First-principles data

the aqueous cleavage of the Si-H bond of Si(OSiH3)3-H (a cluster model of silicon's native oxide) by NH2O⁻, 3 further explicit waters, etchant at 1 mol/L, associative path by PBE0-D3(BJ)/SMD//B3LYP-D4 (remark: this method missed its lab check) -> ΔG of the reactant complex vs. separated reactants (25 °C) 38.3 kJ mol⁻¹, ΔG for forming the first intermediate, an adduct, from the separate reactants at 25 °C -4.6 kJ mol⁻¹, Gibbs free energy of TS2 (Si–O bond formation with H transfer) relative to the separated reactants at 25 °C 37.9 kJ mol⁻¹, Gibbs free energy of the second intermediate (adduct) relative to the separated reactants at 25 °C 29.4 kJ mol⁻¹, Gibbs energy of the third transition state relative to the separated reactants (Si-H breaks and H transfer, 25 °C) 45.0 kJ/mol, G(product complex) − G(separated reactants) at 25 °C -74.6 kJ mol⁻¹
aqueous cleavage of the In-O bond of [In(OH)3-OSi(OH)3]⁻ (a cluster model of a silicate of In) by HF with H3O⁺, 3 further explicit waters, etchant at 1 mol/L, its parts already together, a path on which the metal first binds the new group by ωB97M-V/C-PCM//B3LYP-D4 (remark: this method missed its lab check; includes the metal's uptake of water; the metal may hold too few waters; forms with a further bridge, which can be much lower, were left out) -> ΔG of the reactant complex vs. separated reactants (25 °C) -97.7 kJ mol⁻¹, first transition-state free energy referenced to the reactants at infinite separation (indium–fluorine bond formation, 25 °C) -86.3 kJ mol⁻¹, Gibbs energy change at 25 °C from the separated reactants to the first intermediate (bond uncleaved, metal bearing a new group other than water) -135.9 kJ mol⁻¹, free energy of the second transition state (2 hydrogen transfers) with respect to the isolated reactants at 25 °C -110.8 kJ mol⁻¹, second-intermediate free energy referenced to the free reactants (bond not yet broken, entering group other than water bonded to the metal, 25 °C) -115.0 kJ mol⁻¹, free energy of the third transition state (In-O bond breaking) with respect to the isolated reactants at 25 °C -94.8 kJ mol⁻¹
Cl₂-induced oxidation in water of the Si–Ge linkage in a Si(GeH₃)(OH)₂–GeH₃ cluster representing SiGe, 3 further explicit waters, etchant at 1 mol/L, one-step oxidation by ωB97M-V/SMD//B3LYP-D4 (remark: this method missed its lab check) -> ΔG of the reactant complex vs. separated reactants (25 °C) 17.5 kJ mol⁻¹, G(TS) − G(separated reactants) at 25 °C for forming Si-Cl and Ge-Cl while breaking Si-Ge and Cl-Cl 78.0 kJ mol⁻¹, G(product complex) − G(separated reactants) at 25 °C -361.0 kJ mol⁻¹
aqueous cleavage of the Si-O bond of SiF-O at a corner of the cage Si4O6, whose other corners bear H (a cluster model of SiO2) by HF, 3 further explicit waters, etchant at 1 mol/L, associative path by LC-ωPBE-D3(BJ)/SMD//B3LYP-D4 (remark: this method missed its lab check) -> ΔG of the reactant complex vs. separated reactants (25 °C) 28.8 kJ mol⁻¹, G(TS1) − G(separated reactants) for Si–F bond formation with H transfer at 25 °C 38.8 kJ mol⁻¹, G(adduct intermediate) − G(separated reactants) at 25 °C 5.2 kJ mol⁻¹, Gibbs free energy of TS2 (Si–O bond cleavage with H transfer) relative to the separated reactants at 25 °C 7.3 kJ mol⁻¹, G(product complex) − G(separated reactants) at 25 °C -51.2 kJ mol⁻¹